With r2SCAN, we obtain for oxygen occupying an arsenic lattice site near the interface of Al2O3 on As-terminated In0.5Ga0.5As(001) (4.4 Å into the In0.5Ga0.5As from interface 1, the upper As-terminated (001) face of In0.5Ga0.5As against Al2O3, site bonded to 2 Ga + 2 In) (remark: one site in one model; one charge is only metastable; the same calculation in HSE06 missed its lab check) a Fermi level position above the In0.5Ga0.5As VBM where the stable charge state changes between +1 and 0 of 0.42 eV.
Calculations on a near-interface H interstitial at coherently strained In0.5Ga0.5As on InP(001) (d = 3.1 Å from interface 1 into In0.5Ga0.5As, 1 As bond(s) for q = +1, 1 Ga bond(s) for q = -1) with TASK (remark: one site in one model; a metastable level in HSE06; its depth differs with its charge; the same calculation in HSE06 missed its lab check) yield a Fermi level position above the In0.5Ga0.5As VBM where the stable charge state changes between 0 and -1 of 0.32 eV.